{"formula": "Cs2SnF6", "sg": "P-3m1", "xc": "mBEEF", "average volume per atom [Å3/atom]": 20.1}
{"formula": "Ca4N2ClI", "sg": "R-3m", "case": "+1.2% biaxial strain in the (11-20) plane", "xc": "DFT-r2SCAN", "remark": "without LO-TO splitting", "ω_max(Γ) [cm-1]": 487}